Relaxed structures from a DFT study of the ligand transfer F* + BCl3 → Cl* + BFCl2, which hands Cl to a top Al atom (originally bonded to 5 F) on α-AlF3(01-12) at its fivefold site

They can include metastable forms and reference structures, such as a clean host or a free molecule. Learned potentials proposed many of the starting structures, and made any amorphous part.

A slab (Al48BCl3F144), relaxed in r2SCAN+rVV10 with the first 56 atoms held:
196
Lattice="13.872 0 0 0.5614 13.8607 0 0 0 25" pbc="T T F"
F 6.68 0.451 6
F 13.616 0.451 6.001
F 3.353 3.916 6
F 10.285 3.914 6.001
F 6.958 7.379 6.001
F 13.898 7.383 6
F 3.633 10.847 6
F 10.57 10.849 6
F 1.965 0.369 7.363
F 8.901 0.369 7.363
F 3.991 1.794 7.396
F 10.927 1.794 7.397
F 5.574 3.834 7.363
F 12.509 3.834 7.362
F 0.663 5.26 7.395
F 7.6 5.259 7.396
F 2.246 7.3 7.363
F 9.181 7.299 7.362
F 4.272 8.725 7.396
F 11.207 8.725 7.395
F 5.854 10.765 7.363
F 12.791 10.765 7.363
F 0.944 12.19 7.396
F 7.88 12.19 7.396
Al 0.153 0.141 7.579
Al 7.089 0.141 7.579
Al 3.762 3.606 7.579
Al 10.697 3.606 7.58
Al 0.434 7.072 7.579
Al 7.37 7.071 7.579
Al 4.042 10.536 7.579
Al 10.978 10.537 7.579
Al 3.605 0.18 7.966
Al 10.541 0.18 7.967
Al 0.277 3.646 7.966
Al 7.214 3.645 7.967
Al 3.886 7.111 7.966
Al 10.822 7.111 7.965
Al 0.559 10.576 7.966
Al 7.494 10.576 7.966
F 6.93 1.913 8.076
F 13.866 1.913 8.076
F 2.002 3.298 8.083
F 8.938 3.297 8.086
F 3.603 5.378 8.076
F 10.539 5.378 8.075
F 5.611 6.763 8.085
F 12.546 6.763 8.082
F 7.211 8.843 8.075
F 14.147 8.843 8.077
F 2.283 10.227 8.084
F 9.219 10.228 8.083
F 3.883 12.308 8.076
F 10.819 12.308 8.077
F 5.891 13.693 8.084
F 12.827 13.693 8.084
F 4.142 3.333 9.421
F 11.075 3.339 9.425
F 7.748 6.804 9.419
F 4.42 10.27 9.423
F 11.355 10.273 9.423
F 1.093 13.729 9.419
F 8.029 13.737 9.424
F 0.791 6.819 9.461
F 3.292 0.605 9.615
F 10.228 0.608 9.615
F 6.907 4.068 9.618
F 13.829 4.076 9.607
F 3.577 7.533 9.615
F 10.529 7.539 9.615
F 7.179 11.002 9.614
F 14.12 10.984 9.62
F 5.458 0.6 10.876
F 12.395 0.601 10.879
F 0.67 2.009 10.856
F 7.607 2.018 10.883
F 2.131 4.05 10.876
F 9.073 4.068 10.896
F 4.289 5.472 10.873
F 11.216 5.48 10.878
F 5.739 7.528 10.868
F 12.684 7.528 10.949
F 0.946 8.937 10.942
F 7.882 8.95 10.879
F 2.408 10.99 10.876
F 9.342 11.001 10.875
F 4.555 12.411 10.881
F 11.491 12.416 10.875
Al 0.273 0.272 11.134
Al 7.21 0.278 11.14
Al 3.888 3.74 11.135
Al 10.823 3.743 11.144
Al 7.487 7.209 11.136
Al 4.158 10.668 11.141
Al 11.094 10.677 11.141
Al 0.563 7.197 11.224
Al 3.746 0.277 11.348
Al 10.679 0.281 11.349
Al 0.414 3.734 11.318
Al 7.356 3.747 11.353
Al 4.03 7.204 11.35
Al 10.958 7.215 11.351
Al 0.694 10.671 11.36
Al 7.63 10.677 11.351
F 3.497 2.042 11.616
F 10.429 2.044 11.614
F 5.602 3.416 11.615
F 12.541 3.405 11.605
F 7.099 5.508 11.613
F 14.044 5.476 11.633
F 2.293 6.855 11.608
F 9.2 6.885 11.59
F 3.778 8.968 11.615
F 10.699 8.982 11.608
F 5.877 10.354 11.611
F 12.808 10.362 11.617
F 7.38 12.442 11.614
F 14.318 12.442 11.61
F 2.552 13.819 11.612
F 9.487 13.818 11.612
F 6.902 0.743 12.878
F 13.846 0.756 12.875
F 3.567 4.206 12.873
F 10.568 4.204 12.893
F 7.178 7.673 12.87
F 3.852 11.143 12.875
F 10.78 11.156 12.873
F 0.779 3.399 13.048
F 0.333 7.584 12.981
F 4.141 0.011 13.068
F 11.071 0.003 13.067
F 7.759 3.475 13.068
F 4.436 6.918 13.063
F 11.299 6.935 13.058
F 1.092 10.432 13.072
F 8.019 10.408 13.071
F 9.061 0.637 14.41
F 2.126 0.65 14.397
F 4.289 2.149 14.41
F 11.203 2.143 14.352
F 5.745 4.112 14.377
F 0.898 5.507 14.392
F 7.889 5.612 14.417
F 2.428 7.523 14.412
F 9.318 7.59 14.394
F 4.549 9.074 14.376
F 11.466 9.093 14.389
F 6.003 11.035 14.422
F 12.936 11.059 14.412
F 1.238 12.541 14.403
F 8.155 12.546 14.409
Al 0.391 0.4 14.515
Al 7.312 0.418 14.528
Al 4.014 3.884 14.513
Al 7.588 7.352 14.52
Al 4.261 10.807 14.523
Al 11.198 10.823 14.52
Al 10.909 3.879 14.559
F 12.68 4.058 14.624
Al 0.687 7.293 14.74
Al 0.599 3.804 14.818
Al 3.891 0.396 14.907
Al 10.822 0.411 14.907
Al 7.494 3.868 14.908
Al 4.169 7.33 14.903
Al 11.075 7.342 14.892
Al 0.831 10.788 14.908
Al 7.768 10.796 14.916
F 12.831 7.006 15.002
F 5.685 0.094 15.104
F 12.628 0.103 15.074
F 7.183 2.065 15.121
F 2.368 3.53 15.071
F 9.284 3.541 15.103
F 3.869 5.51 15.149
F 10.747 5.532 15.103
F 5.968 7.01 15.082
F 0.509 9.026 15.094
F 7.454 8.998 15.13
F 2.64 10.486 15.105
F 9.57 10.508 15.1
F 4.134 12.463 15.122
F 11.072 12.479 15.131
F 0.276 2.055 15.166
F 3.576 0.836 16.478
F 7.171 4.276 16.484
F 3.945 7.786 16.485
F 10.774 7.774 16.468
F 7.479 11.228 16.493
F 0.544 11.25 16.48
F 0.484 4.165 16.576
Cl 10.502 1.011 16.939
Cl 1.071 6.807 17.011
F 12.581 5.445 17.232
B 13.865 5.255 17.536
Cl 0.429 4.786 19.182
